r²SCAN run on HoHTe in P-6m2 (remark: 4f levels left out) finished: calculated minimum direct band gap = 1.95 eV, calculated electronic band gap Eg with SOC included = 1.75 eV, calculated lowest direct energy gap with spin–orbit effects = 1.75 eV
HSE06 run on C12H16O4 in P-1 finished: calculated minimum direct band gap = 5.06 eV, calculated electronic band gap Eg with SOC included = 5.03 eV
HSE06 run on RbKMgCl4 in I4mm finished: calculated minimum direct band gap = 6.60 eV, calculated electronic band gap Eg with SOC included = 6.36 eV
HSE06 run on CeBr2Cl2 in P2/c finished: calculated minimum direct band gap = 2.20 eV, calculated electronic band gap Eg with SOC included = 2.00 eV, calculated lowest direct energy gap with spin–orbit effects = 2.00 eV
HSE06 run on Np2H2SeS in #164 finished: calculated minimum direct band gap = 1.36 eV
HSE06 run on AgIn(HPO4)2 in #14 finished: calculated minimum direct band gap = 4.48 eV, calculated electronic band gap Eg with SOC included = 4.39 eV
HSE06 run on Na3SrEu2Sb2As in #38 finished: calculated minimum direct band gap = 1.15 eV
HSE06 run on C17H16HgO2S2 in #4 finished: calculated minimum direct band gap = 2.97 eV, calculated electronic band gap Eg with SOC included = 2.94 eV, calculated lowest direct energy gap with spin–orbit effects = 2.96 eV
HSE06 run on Sr3ZrF10 in #63 finished: calculated minimum direct band gap = 8.22 eV, calculated electronic band gap Eg with SOC included = 8.22 eV
HSE06 run on Pr2SnI2 in P-3m1 (remark: 4f levels left out) finished: calculated minimum direct band gap = 0.57 eV
HSE06 run on Pm6CrSi2S14 in P1 (remark: 4f levels left out) finished: calculated minimum direct band gap = 1.61 eV
HSE06 run on Li4PdSnO6 in C2 finished: calculated minimum direct band gap = 3.80 eV, calculated electronic band gap Eg with SOC included = 3.63 eV, calculated lowest direct energy gap with spin–orbit effects = 3.80 eV
HSE06 run on KNbSe2 in #194 finished: calculated minimum direct band gap = 1.37 eV, calculated electronic band gap Eg with SOC included = 1.19 eV
HSE06 run on Cs2SrEuSb2 in #115 finished: calculated minimum direct band gap = 1.92 eV, calculated electronic band gap Eg with SOC included = 1.63 eV
HSE06 run on NaTlIrF6 in #163 finished: calculated minimum direct band gap = 1.95 eV
r²SCAN run on RuIrF6 in R-3 finished: calculated minimum direct band gap = 0.78 eV, calculated electronic band gap Eg with SOC included = 0.62 eV
HSE06 run on Ba2CaAl2Sb4 in #12 finished: calculated minimum direct band gap = 0.38 eV, calculated electronic band gap Eg with SOC included = 0.32 eV, calculated lowest direct energy gap with spin–orbit effects = 0.33 eV
HSE06 run on Mg2CrSbO6 in #11 finished: calculated minimum direct band gap = 3.63 eV, calculated electronic band gap Eg with SOC included = 3.63 eV
HSE06 run on BaGeN2 in #122 finished: calculated minimum direct band gap = 4.00 eV, calculated electronic band gap Eg with SOC included = 3.67 eV
r²SCAN run on In5S5Br in #31 finished: calculated minimum direct band gap = 1.47 eV
HSE06 run on GaSiS3 in #162 finished: calculated minimum direct band gap = 2.65 eV, calculated electronic band gap Eg with SOC included = 2.22 eV
HSE06 run on TlV2Cl6 in #12 finished: calculated minimum direct band gap = 1.00 eV
HSE06 run on RaCoCl4 in #141 finished: calculated minimum direct band gap = 4.80 eV, calculated electronic band gap Eg with SOC included = 4.75 eV
HSE06 run on K2H2S in I4/mmm finished: calculated minimum direct band gap = 4.79 eV, calculated electronic band gap Eg with SOC included = 4.55 eV